Computed values

We ran DFT-PBEsol on LuFeNS [P4/mmm] (remark: not the ground state) and found that its bulk modulus is 131 GPa.
We ran HSE06+D3 on COSe [R3m] and found that its bulk modulus is 4 GPa.
When SiF4 [I-43m] is calculated with HSE06+D3, the bulk modulus is 8 GPa.
We ran DFT-PBEsol on Zr2IrCo [R-3m] (on the lattice of Ti2IrCo) and found that its bulk modulus is 362 GPa.